Computed values

orthorhombic LiIr$_{3}$ in No. 44 | r²SCAN | net moment: 0.00 μB/atom
rock-salt europium monoxide | HSE | net moment: 3.50 μB/atom; vs measured: saturation moment per atom 3.4 μB (NaCl type, 0 K)
Mg3RhSn in Cmcm | GGA-PBEsol | net moment: 0.00 μB/atom
tetragonal MgHg$_{2}$CdS$_{4}$ in No. 121 | r2SCAN+rVV10 | net moment: 0.00 μB/atom
BaPd4B in Pnma | MS2 | net moment: 0.00 μB/atom
monoclinic CaGaO$_{2}$Cl in No. 12 | r2SCAN+rVV10 | net moment: 0.00 μB/atom
orthorhombic Zn$_{2}$GeSiN$_{4}$ in No. 31 | r²SCAN | net moment: 0.00 μB/atom
orthorhombic Sc$_{4}$SiS$_{2}$ in No. 63 | r²SCAN | net moment: 0.00 μB/atom
rhombohedral CsYS$_{2}$ in No. 166 | r2SCAN+rVV10 | net moment: 0.00 μB/atom
Ag8BAs7Se16 in P-1 | r2SCANh | net moment: 0.00 μB/atom
BiGaSe3 in Ama2 | r2SCAN+D4 | net moment: 0.00 μB/atom
tetragonal HgZn$_{3}$Te$_{4}$ in No. 121 | r2SCAN+rVV10 | net moment: 0.00 μB/atom
hexagonal YPb$_{2}$ in No. 191 | r²SCAN | net moment: 0.00 μB/atom
Ca2Pd6Sb in C2/m | r²SCAN | net moment: 0.00 μB/atom
monoclinic Be$_{35}$MnSe$_{36}$ in No. 8 | r²SCAN | net moment: 0.00 μB/atom
orthorhombic Tl$_{23}$Mg$_{4}$AuCl$_{32}$ in No. 65 | HSEsol | net moment: 0.00 μB/atom
tetragonal Ti$_{2}$CrPd in No. 123 | r²SCAN | net moment: 0.08 μB/atom
orthorhombic Ba$_{5}$Bi$_{3}$O in No. 62 | r²SCAN | net moment: 0.00 μB/atom
Mg3MoO6 in R-3 | r2SCAN+rVV10 | net moment: 0.00 μB/atom
Na7LiSr8Mn8H48 in Cm | r²SCAN (remark: the magnetic order is undecided) | net moment: 0.17 μB/atom
hexagonal Cs$_{2}$NaFeF$_{6}$ | r2SCAN+U (remark: the magnetic order is undecided) | net moment: 0.00 μB/atom
Hf3ZrO8 in I-42m | r2SCAN+rVV10 | net moment: 0.00 μB/atom
cubic cerium monotelluride (CeTe) in No. 225 | r2SCAN+rVV10 | net moment: 0.65 μB/atom
orthorhombic Dy$_{2}$InSi$_{2}$ in No. 55 | r²SCAN (remark: 4f moments left out) | net moment: 0.00 μB/atom